DFT results

Formula, Symmetry, Case, Theory, Remark, Surface energy γ [J m⁻²]
(100) BaAg2SiS2Te2 surface, "C2, monoclinic", 14.2 Å film, PBEsol, "doubtful: the cells may differ in a second way, such as a distortion that only some of them made, so their differences needn't come from the stated change", 0.20
YB, Cmcm, "(100) surface, 3.5 Å film", HISS, doubtful: it includes the strain energy of another functional's geometry, 1.64